First-principles data

A Ga atom (neighbours O at 1.84, 1.95, 2.02 and 2.06 Å; nearest metal Ga at 2.73 Å; 1.74 Å from the defect) with the most spin in its sphere at an O vacancy (charge +1; the missing O was bonded to 1 In and 2 Ga; nearest metals Ga at 1.7 Å, Ga at 1.8 Å, In at 2.5 Å, In at 3.5 Å and In at 3.8 Å) in amorphous In-Ga-O with In:Ga = 1:1 was studied in DFT-r2SCAN (remark: not checked against measurements; a learned potential made the glass; this method's Ga and In couplings were 30 to 70% too small in two measured radicals; the isotropic part lacks core polarization; this form is never the stable one in HSE06), where its isotropic hyperfine parameter for ⁶⁹Ga equals 1307 MHz, its gallium-69 principal hyperfine value of least magnitude equals 1252 MHz, its ⁶⁹Ga hyperfine principal value (intermediate in magnitude) equals 1253 MHz and its largest-magnitude ⁶⁹Ga A-tensor principal component equals 1416 MHz.
Within HSE06 on r2SCAN geometries, a Ga atom (neighbours O at 1.86, 1.88 and 1.88 Å; nearest metal Ga at 3.08 Å; 1.76 Å from the defect) with the most spin in its sphere at an O vacancy (charge +1; the missing O was bonded to 4 Ga; nearest metals Ga at 1.8 Å, Ga at 2.2 Å, Ga at 2.2 Å, Ga at 2.3 Å and Ga at 3.4 Å) in amorphous Ga₂O₃ (a-Ga₂O₃) (remark: not checked against measurements; a learned potential made the glass; this method's Ga and In couplings were 30 to 70% too small in two measured radicals; the isotropic part lacks core polarization; this form is never the stable one in HSE06) is found to have an isotropic hyperfine parameter for ⁶⁹Ga of 3014 MHz, a gallium-69 principal hyperfine value of least magnitude of 2932 MHz, a ⁶⁹Ga hyperfine principal value (intermediate in magnitude) of 2933 MHz and a largest-magnitude ⁶⁹Ga A-tensor principal component of 3177 MHz.
A Ga atom (neighbours O at 1.90, 1.95, 1.96, 2.00, 2.02 and 2.05 Å; nearest metal Ga at 2.78 Å; 4.7 Å from the defect) at an O vacancy holding one H (charge 0; as H on metal; the missing O was bonded to 3 Ga; nearest metals Ga at 1.6 Å, Ga at 1.8 Å, Ga at 2.3 Å, Ga at 3.4 Å and Ga at 3.5 Å) in amorphous Ga-Zn-O with Ga:Zn = 5:1 was studied in LAK on r2SCAN geometries (remark: not checked against measurements; a learned potential made the glass; the isotropic part lacks core polarization; this form is never the stable one in HSE06), where its isotropic hyperfine parameter for ⁶⁹Ga equals 62.7 MHz, its gallium-69 principal hyperfine value of least magnitude equals 59.8 MHz, its ⁶⁹Ga hyperfine principal value (intermediate in magnitude) equals 59.9 MHz and its largest-magnitude ⁶⁹Ga A-tensor principal component equals 68.4 MHz.
Within HSE06 on r2SCAN geometries, a Ga atom (neighbours O at 1.82, 1.84, 1.86 and 1.91 Å; nearest metal Ga at 3.05 Å; 3.73 Å from the defect) at an O vacancy (charge +1; the missing O was bonded to 1 In and 2 Ga; nearest metals Ga at 1.6 Å, Ga at 1.7 Å, In at 2.6 Å, Ga at 3.3 Å and In at 3.7 Å) in amorphous In-Ga-O with In:Ga = 1:5 (remark: not checked against measurements; a learned potential made the glass; this method's Ga and In couplings were 30 to 70% too small in two measured radicals; the isotropic part lacks core polarization; this form is never the stable one in HSE06) is found to have an isotropic hyperfine parameter for ⁶⁹Ga of 64.0 MHz, a gallium-69 principal hyperfine value of least magnitude of 60.2 MHz, a ⁶⁹Ga hyperfine principal value (intermediate in magnitude) of 60.7 MHz and a largest-magnitude ⁶⁹Ga A-tensor principal component of 71.1 MHz.
A Ga atom (neighbours O at 1.81, 1.83, 1.83 and 1.86 Å; nearest metal Zn at 3.07 Å; 4.37 Å from the defect) at an O vacancy (charge +1; the missing O was bonded to 2 Ga and 1 Zn; nearest metals Zn at 1.8 Å, Ga at 1.8 Å, Ga at 2.3 Å, Zn at 3.5 Å and In at 3.6 Å) in amorphous phase of In-Ga-Zn-O with 1:4:1 cation stoichiometry was studied in LAK on r2SCAN geometries (remark: not checked against measurements; a learned potential made the glass; the isotropic part lacks core polarization; this form is never the stable one in HSE06), where its isotropic hyperfine parameter for ⁶⁹Ga equals 55.9 MHz, its gallium-69 principal hyperfine value of least magnitude equals 52.8 MHz, its ⁶⁹Ga hyperfine principal value (intermediate in magnitude) equals 53.1 MHz and its largest-magnitude ⁶⁹Ga A-tensor principal component equals 61.7 MHz.
A Ga atom (neighbours O at 1.84, 1.84 and 1.87 Å; nearest metal Zn at 2.85 Å; 1.67 Å from the defect) with the most spin in its sphere at an O vacancy (charge +1; the missing O was bonded to 1 In, 1 Ga and 1 Zn; nearest metals Ga at 1.7 Å, Zn at 2.1 Å, In at 2.2 Å, Zn at 2.8 Å and Zn at 3.0 Å) in amorphous InGaZnO₄ (a-InGaZnO₄) was studied in HSE06 on r2SCAN geometries (remark: not checked against measurements; a learned potential made the glass; this method's Ga and In couplings were 30 to 70% too small in two measured radicals; the isotropic part lacks core polarization; this form is never the stable one in HSE06), where its isotropic hyperfine parameter for ⁶⁹Ga equals 1646 MHz, its gallium-69 principal hyperfine value of least magnitude equals 1577 MHz, its ⁶⁹Ga hyperfine principal value (intermediate in magnitude) equals 1578 MHz and its largest-magnitude ⁶⁹Ga A-tensor principal component equals 1784 MHz.
Within LAK on r2SCAN geometries, a Ga atom (neighbours O at 1.78, 1.80 and 1.86 Å; nearest metal Ga at 2.97 Å; 1.76 Å from the defect) at an O vacancy (charge +1; the missing O was bonded to 1 In and 3 Ga; nearest metals Ga at 1.6 Å, Ga at 1.8 Å, Ga at 2.3 Å, In at 2.4 Å and Ga at 3.2 Å) in amorphous phase of In-Ga-Zn-O with 1:3:2 cation stoichiometry (remark: not checked against measurements; a learned potential made the glass; the isotropic part lacks core polarization; this form is never the stable one in HSE06) is found to have an isotropic hyperfine parameter for ⁶⁹Ga of 565 MHz, a gallium-69 principal hyperfine value of least magnitude of 511 MHz, a ⁶⁹Ga hyperfine principal value (intermediate in magnitude) of 512 MHz and a largest-magnitude ⁶⁹Ga A-tensor principal component of 671 MHz.
A Ga atom (neighbours O at 1.83, 1.86 and 1.90 Å; nearest metal Zn at 2.94 Å; 1.75 Å from the defect) with the most spin in its sphere at an O vacancy (charge +1; the missing O was bonded to 1 Ga and 3 Zn; nearest metals Ga at 1.7 Å, Zn at 1.8 Å, Zn at 2.6 Å, Zn at 2.6 Å and Zn at 3.5 Å) in amorphous Ga-Zn-O with Ga:Zn = 1:2 was studied in DFT-r2SCAN (remark: not checked against measurements; a learned potential made the glass; this method's Ga and In couplings were 30 to 70% too small in two measured radicals; the isotropic part lacks core polarization; this form is never the stable one in HSE06), where its isotropic hyperfine parameter for ⁶⁹Ga equals 1770 MHz, its gallium-69 principal hyperfine value of least magnitude equals 1701 MHz, its ⁶⁹Ga hyperfine principal value (intermediate in magnitude) equals 1702 MHz and its largest-magnitude ⁶⁹Ga A-tensor principal component equals 1906 MHz.
Within HSE06 on r2SCAN geometries, a Ga atom (neighbours O at 1.84, 1.85, 1.89 and 1.92 Å; nearest metal Ga at 3.14 Å; 4.67 Å from the defect) at an O vacancy (charge +1; the missing O was bonded to 2 Ga and 1 Zn; nearest metals Ga at 1.9 Å, Zn at 1.9 Å, Ga at 2.5 Å, Zn at 3.0 Å and Ga at 3.4 Å) in amorphous Ga-Zn-O with Ga:Zn = 1:1 (remark: not checked against measurements; a learned potential made the glass; this method's Ga and In couplings were 30 to 70% too small in two measured radicals; the isotropic part lacks core polarization; this form is never the stable one in HSE06) is found to have an isotropic hyperfine parameter for ⁶⁹Ga of 22.8 MHz, a gallium-69 principal hyperfine value of least magnitude of 20.9 MHz, a ⁶⁹Ga hyperfine principal value (intermediate in magnitude) of 20.9 MHz and a largest-magnitude ⁶⁹Ga A-tensor principal component of 26.6 MHz.
A Ga atom (neighbours O at 1.79, 1.82 and 1.84 Å; nearest metal Ga at 2.90 Å; 2.04 Å from the defect) at an O vacancy (charge +1; the missing O was bonded to 2 Ga and 1 Zn; nearest metals Ga at 1.6 Å, Ga at 2.0 Å, Zn at 2.3 Å, Zn at 3.5 Å and Ga at 3.6 Å) in amorphous phase of In-Ga-Zn-O with 1:1:2 cation stoichiometry was studied in HSE06 on r2SCAN geometries (remark: not checked against measurements; a learned potential made the glass; this method's Ga and In couplings were 30 to 70% too small in two measured radicals; the isotropic part lacks core polarization; this form is never the stable one in HSE06), where its isotropic hyperfine parameter for ⁶⁹Ga equals 187 MHz, its gallium-69 principal hyperfine value of least magnitude equals 159 MHz, its ⁶⁹Ga hyperfine principal value (intermediate in magnitude) equals 160 MHz and its largest-magnitude ⁶⁹Ga A-tensor principal component equals 241 MHz.
Within HSE06 on r2SCAN geometries, a Ga atom (neighbours O at 1.86, 1.88 and 1.89 Å; nearest metal Ga at 3.05 Å; 1.75 Å from the defect) with the most spin in its sphere at an O vacancy (charge +1; the missing O was bonded to 1 In and 2 Ga; nearest metals Ga at 1.8 Å, Ga at 1.9 Å, In at 2.0 Å, Ga at 3.0 Å and Ga at 3.3 Å) in amorphous In-Ga-O with In:Ga = 1:2 (remark: not checked against measurements; a learned potential made the glass; this method's Ga and In couplings were 30 to 70% too small in two measured radicals; the isotropic part lacks core polarization; this form is never the stable one in HSE06) is found to have an isotropic hyperfine parameter for ⁶⁹Ga of 1931 MHz, a gallium-69 principal hyperfine value of least magnitude of 1874 MHz, a ⁶⁹Ga hyperfine principal value (intermediate in magnitude) of 1876 MHz and a largest-magnitude ⁶⁹Ga A-tensor principal component of 2043 MHz.
Within LAK on r2SCAN geometries, a Ga atom (neighbours O at 1.80, 1.82, 1.88 and 1.89 Å; nearest metal Ga at 2.98 Å; 4.26 Å from the defect) at an O vacancy (charge +1; the missing O was bonded to 3 Ga; nearest metals Ga at 1.6 Å, Ga at 1.9 Å, Ga at 2.2 Å, Zn at 3.4 Å and Ga at 3.5 Å) in amorphous Ga-Zn-O with Ga:Zn = 2:1 (remark: not checked against measurements; a learned potential made the glass; the isotropic part lacks core polarization; this form is never the stable one in HSE06) is found to have an isotropic hyperfine parameter for ⁶⁹Ga of 19.4 MHz, a gallium-69 principal hyperfine value of least magnitude of 17.4 MHz, a ⁶⁹Ga hyperfine principal value (intermediate in magnitude) of 17.9 MHz and a largest-magnitude ⁶⁹Ga A-tensor principal component of 22.8 MHz.
Within HSE06 on r2SCAN geometries, a Ga atom (neighbours O at 1.79, 1.86 and 1.86 Å; nearest metal Zn at 2.55 Å; 1.63 Å from the defect) with the most spin in its sphere at an O vacancy (charge +1; the missing O was bonded to 1 Ga and 2 Zn; nearest metals Ga at 1.6 Å, Zn at 1.7 Å, Zn at 2.6 Å, Ga at 3.0 Å and Zn at 3.7 Å) in amorphous phase of In-Ga-Zn-O with 1:3:6 cation stoichiometry (remark: not checked against measurements; a learned potential made the glass; this method's Ga and In couplings were 30 to 70% too small in two measured radicals; the isotropic part lacks core polarization; this form is never the stable one in HSE06) is found to have an isotropic hyperfine parameter for ⁶⁹Ga of 1026 MHz, a gallium-69 principal hyperfine value of least magnitude of 952 MHz, a ⁶⁹Ga hyperfine principal value (intermediate in magnitude) of 955 MHz and a largest-magnitude ⁶⁹Ga A-tensor principal component of 1172 MHz.
A Ga atom (neighbours O at 1.85, 1.86 and 1.92 Å; nearest metal Ga at 3.12 Å; 1.73 Å from the defect) with the most spin in its sphere at an O vacancy (charge +1; the missing O was bonded to 1 Ga and 2 Zn; nearest metals Ga at 1.7 Å, Zn at 1.9 Å, Zn at 2.3 Å, Zn at 3.3 Å and Zn at 3.6 Å) in amorphous Ga-Zn-O with Ga:Zn = 1:5 was studied in DFT-r2SCAN (remark: not checked against measurements; a learned potential made the glass; the structure isn't a minimum in HSE06; this method's Ga and In couplings were 30 to 70% too small in two measured radicals; the isotropic part lacks core polarization; this form is never the stable one in HSE06), where its isotropic hyperfine parameter for ⁶⁹Ga equals 1730 MHz, its gallium-69 principal hyperfine value of least magnitude equals 1662 MHz, its ⁶⁹Ga hyperfine principal value (intermediate in magnitude) equals 1663 MHz and its largest-magnitude ⁶⁹Ga A-tensor principal component equals 1866 MHz.
Within HSE06 on r2SCAN geometries, a Ga atom (neighbours O at 1.82, 1.84, 1.87 and 1.93 Å; nearest metal Zn at 2.98 Å; 4.17 Å from the defect) at an O vacancy (charge +1; the missing O was bonded to 1 In, 1 Ga and 1 Zn; nearest metals Ga at 1.7 Å, In at 2.1 Å, Zn at 2.4 Å, In at 3.5 Å and In at 3.5 Å) in amorphous phase of In-Ga-Zn-O with 1:1:4 cation stoichiometry (remark: not checked against measurements; a learned potential made the glass; it may ionize in a larger cell; this method's Ga and In couplings were 30 to 70% too small in two measured radicals; the isotropic part lacks core polarization; this form is never the stable one in HSE06) is found to have an isotropic hyperfine parameter for ⁶⁹Ga of 58.9 MHz, a gallium-69 principal hyperfine value of least magnitude of 56.4 MHz, a ⁶⁹Ga hyperfine principal value (intermediate in magnitude) of 56.5 MHz and a largest-magnitude ⁶⁹Ga A-tensor principal component of 63.9 MHz.
Within HSE06 on r2SCAN geometries, a Ga atom (neighbours O at 1.83, 1.85 and 1.86 Å; nearest metal Ga at 3.10 Å; 1.73 Å from the defect) with the most spin in its sphere at an O vacancy (charge +1; the missing O was bonded to 2 In and 1 Ga; nearest metals Ga at 1.7 Å, In at 2.1 Å, In at 2.4 Å, Ga at 3.4 Å and Zn at 3.5 Å) in amorphous phase of In-Ga-Zn-O with 3:1:2 cation stoichiometry (remark: not checked against measurements; a learned potential made the glass; this method's Ga and In couplings were 30 to 70% too small in two measured radicals; the isotropic part lacks core polarization; this form is never the stable one in HSE06) is found to have an isotropic hyperfine parameter for ⁶⁹Ga of 1746 MHz, a gallium-69 principal hyperfine value of least magnitude of 1683 MHz, a ⁶⁹Ga hyperfine principal value (intermediate in magnitude) of 1685 MHz and a largest-magnitude ⁶⁹Ga A-tensor principal component of 1869 MHz.
A Ga atom (neighbours O at 1.91, 1.93, 2.03 and 2.04 Å; H at 1.75 Å; nearest metal In at 2.95 Å; 1.58 Å from the defect) at an O vacancy holding one H (charge 0; as H on metal; the missing O was bonded to 2 In and 1 Ga; nearest metals Ga at 1.6 Å, In at 1.8 Å, In at 3.2 Å, Ga at 3.2 Å and Zn at 3.5 Å) in amorphous phase of In-Ga-Zn-O with 2:1:2 cation stoichiometry was studied in LAK on r2SCAN geometries (remark: not checked against measurements; a learned potential made the glass; the isotropic part lacks core polarization; this form is never the stable one in HSE06), where its isotropic hyperfine parameter for ⁶⁹Ga equals -95.0 MHz, its gallium-69 principal hyperfine value of least magnitude equals -66.0 MHz, its ⁶⁹Ga hyperfine principal value (intermediate in magnitude) equals -108 MHz and its largest-magnitude ⁶⁹Ga A-tensor principal component equals -110 MHz.
Within LAK on r2SCAN geometries, a Ga atom (neighbours O at 1.82, 1.85, 1.86 and 1.86 Å; nearest metal Zn at 2.81 Å; 2.31 Å from the defect) at interstitial H (charge 0; as H on metal; nearest metals Zn at 1.7 Å, Ga at 2.3 Å, Ga at 2.6 Å, Ga at 2.9 Å and Ga at 3.0 Å) in amorphous phase of In-Ga-Zn-O with 1:2:1 cation stoichiometry (remark: a learned potential made the glass; the isotropic part lacks core polarization; this form is never the stable one in HSE06) is found to have an isotropic hyperfine parameter for ⁶⁹Ga of -58.4 MHz, a gallium-69 principal hyperfine value of least magnitude of -56.9 MHz, a ⁶⁹Ga hyperfine principal value (intermediate in magnitude) of -58.5 MHz and a largest-magnitude ⁶⁹Ga A-tensor principal component of -59.7 MHz.